DFT results

Y4Pt2N (Fd-3m)
functional: PBEsol
ρ: 9.05 g/cm³
energy above the lowest-energy combination of other phases: 54 meV per atom

HgYIO₆ (#149)
functional: r2SCAN+rVV10
ρ: 6.80 g/cm³
energy above the lowest-energy combination of other phases: 105 meV per atom
cohesive energy (E_coh): 3.94 eV/atom

SnAl₃MgN₅ (#20)
functional: r2SCAN
ρ: 4.18 g/cm³
energy above the lowest-energy combination of other phases: 59 meV per atom
cohesive energy (E_coh): 5.09 eV/atom

orthorhombic dibarium silicate (#62)
functional: r2SCAN
ρ: 5.44 g/cm³
energy above the lowest-energy combination of other phases: -76 meV per atom
cohesive energy (E_coh): 6.12 eV/atom
experimental value: density = 5.48 g/cm³ (Eu2+-activated phosphor)

SnNbTiHfB₅ (#187)
functional: r2SCAN
ρ: 8.07 g/cm³
cohesive energy (E_coh): 6.58 eV/atom
density of states at the Fermi level: 0.219 per eV per atom

WReO6 (P4/mmm)
functional: r2SCAN
ρ: 7.22 g/cm³
energy above the lowest-energy combination of other phases: 30 meV per atom
cohesive energy (E_coh): 6.08 eV/atom
density of states at the Fermi level: 0.17 per eV per atom

Nb₃Hf₅Sc₂C₁₀ (#12)
functional: r2SCAN
ρ: 9.50 g/cm³
energy above the lowest-energy combination of other phases: 2 meV per atom
cohesive energy (E_coh): 7.68 eV/atom
density of states at the Fermi level: 0.15 per eV per atom

Ni2HfGa (P63/mmc)
functional: revTPSS
ρ: 10.92 g/cm³
density of states at the Fermi level: 0.58 per eV per atom

Ti₁₅S₂₈ (#150)
functional: r2SCAN+rVV10
ρ: 3.19 g/cm³
energy above the lowest-energy combination of other phases: 21 meV per atom
cohesive energy (E_coh): 5.25 eV/atom
density of states at the Fermi level: 0.46 per eV per atom

ErV17B36 (P6/mmm)
functional: r2SCAN
ρ: 5.50 g/cm³
energy above the lowest-energy combination of other phases: 28 meV per atom
density of states at the Fermi level: 0.38 per eV per atom

VMoO5 (Pnma)
functional: r2SCAN
ρ: 4.18 g/cm³
energy above the lowest-energy combination of other phases: 43 meV per atom
cohesive energy (E_coh): 5.78 eV/atom

Ti₅Sc₃N₅ (#12)
functional: r2SCAN
ρ: 4.56 g/cm³
energy above the lowest-energy combination of other phases: 54 meV per atom
cohesive energy (E_coh): 6.21 eV/atom
density of states at the Fermi level: 0.40 per eV per atom

La₇PmBi₇O₃₂I (#1)
functional: r2SCAN
ρ: 7.51 g/cm³
energy above the lowest-energy combination of other phases: 40 meV per atom

Sc₁₂Sb₄N₁₁ (#164)
functional: r2SCAN
ρ: 5.03 g/cm³
energy above the lowest-energy combination of other phases: 57 meV per atom
cohesive energy (E_coh): 5.92 eV/atom
density of states at the Fermi level: 0.14 per eV per atom

Sr2MgCdAs2Se (P63mc)
functional: r2SCAN
ρ: 4.72 g/cm³
energy above the lowest-energy combination of other phases: 29 meV per atom
cohesive energy (E_coh): 3.44 eV/atom

CaNi4O8 (R-3m)
functional: r2SCAN+U
ρ: 4.32 g/cm³
energy above the lowest-energy combination of other phases: 24 meV per atom

La10Cu7O22 (Cmmm)
functional: r2SCAN+U+rVV10
ρ: 7.02 g/cm³
energy above the lowest-energy combination of other phases: 48 meV per atom

Pt₇ScY₂P₃ (#119)
functional: r2SCAN
ρ: 12.60 g/cm³
energy above the lowest-energy combination of other phases: -41 meV per atom
cohesive energy (E_coh): 6.01 eV/atom
density of states at the Fermi level: 0.35 per eV per atom

BiSn₂Ba (#166)
functional: r2SCAN+rVV10
ρ: 7.45 g/cm³
energy above the lowest-energy combination of other phases: 16 meV per atom
cohesive energy (E_coh): 3.46 eV/atom
density of states at the Fermi level: 0.41 per eV per atom

PtCu3Be4 (Im-3m)
functional: r2SCAN
ρ: 8.63 g/cm³
energy above the lowest-energy combination of other phases: 53 meV per atom
cohesive energy (E_coh): 4.34 eV/atom
density of states at the Fermi level: 0.28 per eV per atom

ReTa₄C₄ (#87)
functional: r2SCAN
ρ: 15.03 g/cm³
energy above the lowest-energy combination of other phases: 92 meV per atom
cohesive energy (E_coh): 8.30 eV/atom
density of states at the Fermi level: 0.30 per eV per atom

Ca₃Li₄Ge₂N₆ (#12)
functional: r2SCAN
ρ: 3.56 g/cm³
energy above the lowest-energy combination of other phases: -35 meV per atom
cohesive energy (E_coh): 4.09 eV/atom

Ca₃N₄ (#2), spin-restricted
functional: r2SCAN
ρ: 2.75 g/cm³
cohesive energy (E_coh): 4.38 eV/atom
density of states at the Fermi level: 0.317 per eV per atom

lutetium vanadate (#14), spin-restricted
functional: r2SCAN
ρ: 6.69 g/cm³
cohesive energy (E_coh): 6.52 eV/atom
experimental value: LuVO4 (zircon-type, I41/amd): density = 6.266 g/cm³ (single crystal, 296 K, X-ray density, single-crystal X-ray diffraction)

ordered Hf₁.₅Zr₀.₅O₃ (#35)
functional: r2SCAN
ρ: 10.86 g/cm³
energy above the lowest-energy combination of other phases: 99 meV per atom
cohesive energy (E_coh): 7.52 eV/atom
density of states at the Fermi level: 0.13 per eV per atom

PbNi37O38 (R-3)
functional: r2SCAN+U
ρ: 6.97 g/cm³
energy above the lowest-energy combination of other phases: 41 meV per atom

As₁₈H₁₆S₂₂ (#1)
functional: r2SCAN+rVV10
ρ: 2.94 g/cm³
energy above the lowest-energy combination of other phases: 28 meV per atom
cohesive energy (E_coh): 2.99 eV/atom

NiCo₅GeSi (#11)
functional: r2SCAN
ρ: 8.54 g/cm³
energy above the lowest-energy combination of other phases: 59 meV per atom
cohesive energy (E_coh): 4.73 eV/atom
density of states at the Fermi level: 0.64 per eV per atom

LiCuAl (P-3m1)
functional: r2SCAN
ρ: 4.08 g/cm³
energy above the lowest-energy combination of other phases: 66 meV per atom
cohesive energy (E_coh): 3.19 eV/atom
density of states at the Fermi level: 0.22 per eV per atom

RbAl4Sb3Te2 (P-4m2)
functional: r2SCAN+rVV10
ρ: 4.32 g/cm³
energy above the lowest-energy combination of other phases: 25 meV per atom
cohesive energy (E_coh): 3.42 eV/atom

alpha-LiAlO2 (R-3m)
functional: r2SCAN
ρ: 3.42 g/cm³
energy above the lowest-energy combination of other phases: -82 meV per atom
cohesive energy (E_coh): 5.68 eV/atom
experimental value: density = 3.4 g/cm³ (α, theoretical density)

Pd₃Ta (#59)
functional: r2SCAN
ρ: 13.67 g/cm³
energy above the lowest-energy combination of other phases: -53 meV per atom
cohesive energy (E_coh): 5.55 eV/atom
density of states at the Fermi level: 0.32 per eV per atom